Simulation summary

Compound	Space group	Case	Method	Remark	Formation energy from the elements [eV atom⁻¹]	observed
CsRbNi2Cl6	P-6m2	-	PET-OMat-S (machine-learned potential)	-	-1.37	-
Pt2GeSi	Pmc21	-	PET-OMat-S (machine-learned potential)	-	-0.55	-
Mg3 O8 Sn2 Zn1	#6	-	r2SCAN	doubtful: it includes the strain energy of another functional's geometry	-2.26	-
wurtzite MgTe	-	-	r2SCAN	doubtful: it includes the strain energy of another functional's geometry	-1.06	formation enthalpy = -208 kJ/mol, or -1.08 eV/atom (wurtzite (B4), 298 K)
N2 Si1 Zn1	#156	-	PET-MAD-S 1.6 (machine-learned potential)	-	-0.68	-
InGaS2	P63mc	sheet, 1 layer	PBE+D3	doubtful: it includes the strain energy of another functional's geometry	-0.58	-
Ga3 In1 S1 Se1 Te2	#8	-	r²SCAN+D4	doubtful: it includes the strain energy of another functional's geometry	-0.49	-
Co1 Hf1 Si1	#216	-	PBEsol	-	-0.63	-
ordered Na0.5Li0.5Ga4	#12	-	r²SCAN+D3(BJ)-ATM	doubtful: it includes the strain energy of another functional's geometry	-0.17	-
Al4GaP4Sb	Cm	-	PBE	-	-0.46	-
As4 Tl1 Y3 Zn1	#215	-	rev-vdW-DF2	doubtful: it includes the strain energy of another functional's geometry	-0.74	-
Bi2 O2 Te1	#139	-	PBEsol	-	-0.95	-
Ge2 Si9 Sn1	#8	-	PBEsol	-	0.05	-
Co1 Mn1 S2	#166	-	LDA	doubtful: it includes the strain energy of another functional's geometry	-0.25	-
As1 Nb2 O8 Sb1	#6	-	MACE-MPA-0+D3(BJ) (machine-learned potential)	-	-2.08	-
ordered Ge0.5Si0.5O2	#20	-	r2SCAN	doubtful: it includes the strain energy of another functional's geometry	-2.40	-